Simulation summary

compound, symmetry, system, theory, remark, result
"interstitial Mo impurity in hydrogenated silicon nitride dielectric (amorphous SiN:H, [H] = 20 at.%)", -, "q = +1, mean over supercells", r²SCAN, the glass is a bond-switching model; an electronic state is unsure; a saddle is unconfirmed, Bader charge of molybdenum (Mo) at the saddle point of the diffusion hop 1.07 e; M_tot (migration transition state) 3.5 μB; first-neighbor distance of Mo at the saddle point for migration 1.86 Å; transition-state strain energy of the glass matrix for migration 3.41 eV
In₃AlAs₄, "P4̄3m, No. 215", "indium-site germanium (Ge_{In}), alloy with ordered site occupancies", r2SCAN+rVV10 with HSE06 band edges + a hydrogenic model with r2SCAN's band mass, "spin-orbit coupling matters here, and is left out; this method missed its lab check", ε(0/+1) − Ev 1.03 eV; Ec − ε(0/+1) 0.00 eV
Si substituting for Al at the Σ3 (111)[1-10] symmetric tilt grain boundary in CsCl-type RuAl, -, 1.62 solute atoms per nm², r²SCAN, not checked against measurements; the solute's site lies off the boundary plane, "E_seg (best site, relative to the matching site in bulk RuAl, negative if bound) 0.06 eV"
W_Mo–H_ad complex in free-standing monolayer 2H-MoS₂, -, -, r2SCAN+rVV10, not checked against measurements, "formation energy when neutral (from bcc W, H2 gas and bcc Mo) 1.79 eV"
extra Cu atom in hydrogenated amorphous silicon carbide (SiC:H) with 42% H, -, "charge -1, Fermi level at the gap centre, ⟨lowest-energy site⟩ averaged over the simulation cells", DD-PBE0 on r2SCAN geometries, not checked against measurements; the glass is a bond-switching model, dissolution energy with respect to a free Cu atom -1.22 eV
α-cristobalite SiO2(101) with 4.9 single silanols per nm², -, "surface O atom (bonded to Si, and to Hf of the adsorbate; 0.3 Å below the adsorbate-free surface's top heavy atom) beside the adsorbed product of the step O-Hf(NEt2)3* + H2O → O-Hf(NEt2)2(OH)* + HNEt2 (earlier: Hf(NEt2)4 binds at O-H and loses NEt2 as HNEt2), coverage 0.61 per nm²", HSE06 ΔSCF on r2SCAN+rVV10 geometries, "its lab check passed, but had no case like this; the product may have lower forms", "O 1s BE (vs. E_vac of the adsorbate-free surface, one-point calibration to experiment) 536.37 eV; O 1s chemical shift referenced to the substrate's own O 1s line -1.58 eV"
one Ir atom on free-standing monolayer h-BN with a single B vacancy, -, at the transition state for passing through, r2SCAN+rVV10, -, absolute out-of-plane displacement from the sheet mid-plane 0.30 Å; Bader partial charge of iridium 0.90 e; Hirshfeld moment on Ir 0.00 μB; N↑ − N↓ 0 μB; d_min(Ir–N) 1.84 Å; energy cost of deforming the sheet 1.07 eV
CH₃CH₂C* on the Ni-terminated δ-Ni₂Si(100) surface (axes b < a < c), -, -, RPBE//rev-vdW-DF2, the same calculation in rev-vdW-DF2 missed its lab check, reaction energy of formation from gaseous CH₄ and gaseous H₂ 3.61 eV
Si–O bond cleavage in Si(OH)₃-OSi(OH)₃ (a cluster model of SiO₂) by HF together with H₃O⁺ in aqueous solution, -, "3 extra explicit H2O, [preassociated etchant] = 1 M, associative mechanism", DLPNO-CCSD(T)/CBS//B3LYP-D4 plus ωB97M-V/SMD solvation, this method missed its lab check, "effective activation Gibbs energy at 25 °C (maximum rise above the lowest preceding minimum, reactants included) 66.4 kJ/mol; log10 of the Eyring rate constant per bond (s⁻¹) at 25 °C and 1 M preassociated etchant 1.2"
"loss of one Si atom from adsorbed SiSiSi to the Ru(0001) surface, leaving Si₂* and Si*", -, -, optB88-vdW//rev-vdW-DF2, the same calculation in rev-vdW-DF2 missed its lab check; an adsorbate's atoms are at most weakly bonded to each other, activation energy (Ea) relative to the adsorbed reactant state 0.17 eV
two-atom system of uncharged Ca and I in free space, -, "pair energy minus the sum of the isolated-atom energies, lowest state found", scalar-relativistic MP2, not checked against measurements, pair potential V(r) at r = 0.25 Å 10850.7 eV; pair potential V(r) at r = 0.3 Å 7062.2 eV; pair potential V(r) at r = 0.35 Å 4766.0 eV; pair potential V(r) at r = 0.4 Å 3353.8 eV; pair potential V(r) at r = 0.45 Å 2446.1 eV; pair potential V(r) at r = 0.5 Å 1834.5 eV
tetragonal (P42/nmc) ZrO₂:Mn with Mn at a cation-site fraction of 9.38% and compensating V_O at an O-site fraction of 4.69%, -, "fully relaxed, single Zr₂₉Mn₃O₆₁ SQS", r2SCAN+rVV10, an electronic state is unsure, average volume per cation 33.22 Å3; net spin magnetization per simulation cell (FM initial moments) 15 μB
the aqueous cleavage of the Si-O bond of Si(OH)2-O in the ring Si(OH)2O(SiH2O) (a cluster model of strained SiO2) by water (helped by H3PO4), -, "3 further explicit waters, etchant at 1 mol/L, associative path", LC-ωPBE-D3(BJ)/SMD//B3LYP-D4, this method missed its lab check, "effective activation Gibbs energy at 25 °C (maximum rise above the lowest preceding minimum, reactants included) 37.2 kJ/mol; log10 of the Eyring rate constant per bond (s⁻¹) at 25 °C and 1 M etchant 6.3"
adlayer of Cp on Si-terminated Mo₃Si(110), -, lateral cell area: 2.03 nm², RPBE//rev-vdW-DF2, not checked against measurements, "ΔEf per adsorbate at 0.5 nm^-2 vs. CH₄(g) and H₂(g), mean 6.85 eV; ΔEf per adsorbate at 1.5 nm^-2 vs. CH₄(g) and H₂(g), mean 6.72 eV; ΔEf per adsorbate at 2.0 nm^-2 vs. CH₄(g) and H₂(g), mean 6.71 eV; ΔEf per adsorbate at 2.5 nm^-2 vs. CH₄(g) and H₂(g), mean 6.81 eV; ΔEf per adsorbate at 3.0 nm^-2 vs. CH₄(g) and H₂(g), mean 6.93 eV; ΔEf per adsorbate at 3.4 nm^-2 vs. CH₄(g) and H₂(g), mean 7.07 eV"
O-vacancy defect near the interface of an amorphous Al₂O₃ film on amorphous InGaZnO₄, -, "6.6 Å into the amorphous InGaZnO4 from interface 2, total charge +2, reaction: H in the O vacancy + H on a nearby anion → the vacancy + H2", r²SCAN, one path at one site in one model; the reactants have a lower arrangement; not checked against measurements, "Ea,fwd 0.18 eV; reaction energy, ΔE -0.33 eV"
gas-phase ligand exchange Ir(acac)(CO)2 + AlH3 → IrH(CO)2 + AlH2(acac), -, acac: acetylacetonate, PW6B95-D3(BJ)//ωB97X-D3(BJ), "not checked against measurements; part of the path wasn't followed, so the barrier may be higher", enthalpy of the singlet transition state for step 2 of 2 relative to the separated reactants at 298 K -135.4 kJ/mol
low-density non-crystalline InGaZnO₄ (mass density 4.75 g/cm³), -, "O atom (bonded to 3 Ga; to 3 Ga and 1 Zn without the defect; 3.75 Å from the defect) at interstitial H (charge -1; as H on metal; nearest metals In at 1.9 Å, In at 1.9 Å, Ga at 3.2 Å, Ga at 3.2 Å and Zn at 3.3 Å)", r²SCAN, "not checked against measurements; a learned potential made the glass; usually not the lowest form at this charge; includes a lasting rearrangement of the glass; without the cell's charged background, about 0.2 eV higher per unit of positive charge; with the core hole its sign may differ", initial-state ΔBE(O 1s) vs. the O mean in the defect-free film 0.52 eV; initial-state ΔBE(O 1s) vs. the same atom without the defect -0.74 eV
"free-standing SnO₂ in the rutile structure (P42/mnm, (110) slab, thickness = 8 cation layers)", -, clean slab, r2SCAN+rVV10, not checked against measurements, γ_surf (mean of both faces) 1.54 J/m²; relative energy E_rel (bulk P42/mnm rutile = 0) 258.6 meV per cation; absolute vacuum-level difference between the two surfaces 0.00 eV
rs-AlN with 33.3 cation% Ca and 16.7 cation% V, -, "fully relaxed, single Al₂₄Ca₁₆V₈N₄₈ SQS", r2SCAN+rVV10, -, effective coordination number (ECN) of N 3.4; mean bond distance of N to its bonded neighbours 1.979 Å
HfF₄(s), C2/c, etch reaction HfF4(s) + 2 Hacac(g) → HfF2(acac)2(g) + 2 HF(g), r2SCAN+rVV10, -, ΔE_rxn per atom removed (overall reaction) 2.15 eV
O-vacancy defect near the interface of an amorphous Al₂O₃ film on amorphous SiO₂, -, "5.2 Å into the amorphous Al2O3 from interface 1, total charge +1, reaction: H in the O vacancy → the vacancy + H on a nearby anion", HSE06, one path at one site in one model; the products have a lower arrangement; not checked against measurements, "backward barrier 0.38 eV; reaction energy, ΔE 2.80 eV"
interstitial H2O (molecular or as 2 OH) in a-In-Ga-Zn-O with In:Ga:Zn = 4:2:3, -, "at a site beside a void where it rests at charge 0 as two hydroxyls, with O bonded to In at 2.19 Å, In at 2.19 Å, Ga at 2.29 Å, and O bonded to In at 2.13 Å, In at 2.16 Å", HSE06 (relaxed in HSE06), "a learned potential made the glass; not checked against measurements, and a related check on crystals missed; one site in one model", dissociation energy ΔE_diss (intact molecule → two hydroxyls) -0.22 eV
amorphous Al₂O₃ with 7.2×10¹⁴ OH/cm², -, "inhibitor layer of trimethoxy(phenyl)silane (bound by SiPh(OMe)3 + H* → SiC8H11O2* + CH4O), slab cell with a surface area of 1.11 nm²", r2SCAN+rVV10, this method missed its lab check on layers' densities and losses; one patch of a glass that a learned potential made; sensitive to the site; the full layer is bonded otherwise than a lone molecule; the slab has a lower form, "saturation density of molecules, until sites are exhausted or further molecules bind over 1.2 eV more weakly than the first 2.7 molecules per nm²"
"a 6-atom Rh cluster on Si(111), with one CH3 on each top Si atom", -, "lowest form found, unreacted with the surface", r2SCAN+rVV10, this method missed its lab check; may include a change of the surface itself; rests on an intact structure that is metastable against reacting with the surface, "ΔE per atom relative to bulk metal 2.58 eV; cohesive energy per atom of the adsorbed cluster, including its bonding to the surface, vs. free atoms (positive = bound) 3.21 eV; energy cost of dividing into two surface-bound clusters with 4 and 2 atoms 4.32 eV; energy cost of dividing into two surface-bound clusters with 3 and 3 atoms 4.31 eV"
gaseous Rh(C2H4)(CO), -, name: carbonyl(ethylene)rhodium, ωB97M-V//ωB97X-D3(BJ), not checked against measurements; a ground state's spin is unsure, adiabatic IE 7.25 eV
the gas-phase ion-pair formation e⁻ + VO(OiPr) → VO⁻ + OiPr⁺ (rearranged) + e⁻, -, -, ωB97M-V//ωB97X-D3(BJ), not checked against measurements, thermochemical threshold Eth(0 K) 8.51 eV
monoclinic HfO2, P21/c, "W on Hf's site, charge 0, spin 1, about C1 symmetry, nucleus: Hf with 7 O at 2.05 to 2.24 Å, 3.42 Å from the atom with the most spin", DD-PBE0 on HSE06 geometries, hardly checked against measurements for such a metal; the isotropic part lacks core polarization, isotropic hyperfine coupling constant of ¹⁷⁷Hf 5.33 MHz; ¹⁷⁷Hf anisotropic hyperfine parameter b (A∥ = a + 2b) 0.20 MHz
clean copper (111) surface, -, "(tert-butyl)(dimethylamino)dimethylsilane adsorbed, slab cell with a surface area of 0.88 nm²", rev-vdW-DF2//r2SCAN+rVV10, this method missed its lab check on desorption, energy change on adsorption of the intact molecule (negative if bound) -0.68 eV
CrGa₄, "Im3̄m, No. 229", crystal structure from r2SCAN, r2SCAN + spin-orbit coupling + Boltzmann transport with a constant mean free path, the same calculation in r2SCAN missed its lab check; the mean Hall coefficient's sign depends on the scattering that is assumed; may not be converged, ordinary Hall coefficient R0 in the weak-field limit at 295 K (negative for electron-like carriers) 51.0 ×10⁻¹⁰ m³/C
MgO, Fm-3m, "N on O's site, charge -1, no free-carrier scattering, 1e20 defects/cm³", PBEsol (partly with r2SCAN force constants) + T-matrix and Boltzmann transport, the same calculation in r2SCAN missed its lab check on dopants that give free carriers, ⟨τph-def⁻¹⟩ at 2 THz (mass difference only) 0.00060 ns⁻¹; ⟨τph-def⁻¹⟩ at 3 THz (mass difference only) 0.0029 ns⁻¹; ⟨τph-def⁻¹⟩ at 4 THz (mass difference only) 0.0087 ns⁻¹; ⟨τph-def⁻¹⟩ at 6 THz (mass difference only) 0.037 ns⁻¹; ⟨τph-def⁻¹⟩ at 8 THz (mass difference only) 0.057 ns⁻¹; ⟨τph-def⁻¹⟩ at 12 THz (mass difference only) 3.9 ns⁻¹
(CH₃)₂NNH₂* on the Mo/N-terminated β-Mo₂N(001) surface, -, -, detailed balance with unit sticking on optB88-vdW//rev-vdW-DF2, the same calculation in rev-vdW-DF2 missed its lab check on binding energies, "desorption rate constant at 200 °C, log10(k/s⁻¹) -1.2; desorption rate constant at 300 °C, log10(k/s⁻¹) 2.1; desorption rate constant at 400 °C, log10(k/s⁻¹) 4.4"
amorphous As2Se3, -, "reaction As-As + H2O → As-OH + H-As of one molecule with one As-As bond, at one 2.57 Å bond picked for a low transition state and for a low product, with the attacked As bonded to 2 Se and 1 As, and the leaving As to 2 Se and 1 As at angles of 97° and 98° to the bond", r2SCAN+rVV10, "barely checked against measurements; a learned potential made the glass; probably about 0.2 eV too low, to judge by coupled cluster on molecules; a higher saddle may lie on the way", TS energy (relative to the isolated molecule and bare glass) 0.87 eV; Ea (from the molecule's lowest state next to the bond) 1.23 eV